[transition-state theory on rev-vdW-DF2//r2SCAN+rVV10] amorphous SiO2 (4.1 OH/nm²) after the reaction O-H* + Ru(PhEt)(Et-chd) → O-Ru(PhEt)(Et-chd·H)*, reaction Ru(PhEt)(Et-chd·H)* + H2 → RuH(PhEt)(Et-chd·H)* + H* (with that H on an atom that held the fragment), 1.45 nm² supercell, gas pressure 10 Pa (remark: not checked against measurements; a lower path may exist; one patch of a glass that a learned potential made; other bonds change too; the precursor's own reaction is doubtful; the saddle may be that of another motion; the slab has a lower form; with estimated vibrations): log10 of the surface reaction rate constant relative to the adsorbed state, k in s⁻¹, T = 250 °C = 4.7
[transition-state theory on ωB97M-V//r2SCAN+rVV10] amorphous Si3N4 with 4.3 NH2 and 4.3 NH per nm², reaction [C2H2N3]* + HfCl4 → Cl* + [C2H2N3]HfCl3 at a full inhibitor layer of 1,2,4-triazole (bound by triazole + NH2* → C2H2N3* + NH3; 3.4 per nm²), 1.16 nm² cell, gas at 10 Pa (remark: not checked against measurements; its edge-sharing tetrahedra may be unusually reactive; one patch of a glass that a learned potential made; the slab has a lower form; with estimated vibrations): log10 of the surface reaction rate constant relative to the adsorbed state, k in s⁻¹, T = 250 °C = -10.1
[transition-state theory on optB88-vdW//r2SCAN+rVV10] amorphous HfO2 surface bearing 6.7 OH groups per nm², reaction [C6H5N]H* + Ru(EtCp)2 → [C6H5N]Ru(EtCp)* + EtCpH (Ru(EtCp)2 = bis(ethylcyclopentadienyl)ruthenium) at a full inhibitor layer of aniline (bound by aniline + OH* → C6H6N* + H2O; 4.2 per nm²), less one molecule per cell,, 1.19 nm² supercell, gas pressure 10 Pa (remark: not checked against measurements; one patch of a glass that a learned potential made; with estimated vibrations): log10 of the surface reaction rate constant relative to the adsorbed state, k in s⁻¹, T = 250 °C = -12.5
[transition-state theory on HSE06-D3(BJ)//r2SCAN+rVV10] amorphous Al2O3 with 7.2 OH per nm², reaction [C5H7O2]* + MoO2Cl2 → Cl* + [C5H7O2]MoO2Cl* at a full inhibitor layer of acetylacetone (enol) (bound by Hacac + OH* → C5H7O2* + H2O; 3.6 per nm²), 1.11 nm² cell, gas at 10 Pa (remark: not checked against measurements; from a constrained structure, not a true saddle; one patch of a glass that a learned potential made; the slab has a lower form; with estimated vibrations): log10 of the surface reaction rate constant relative to the adsorbed state, k in s⁻¹, T = 400 °C = 3.3
[transition-state theory on optB88-vdW//r2SCAN+rVV10] bare Ru(0001), reaction C7H5O* + H2O → benzaldehyde + OH* at a full inhibitor layer of benzaldehyde (bound by benzaldehyde → C7H5O* + ½ H2; 2.5 per nm²), 1.57 nm² cell, gas at 10 Pa (remark: r2SCAN+rVV10 missed its lab check on layers' densities and losses; includes a rearrangement of the surface; with estimated vibrations): log10 of the surface reaction rate constant relative to the adsorbed state, k in s⁻¹, T = 250 °C = 2.5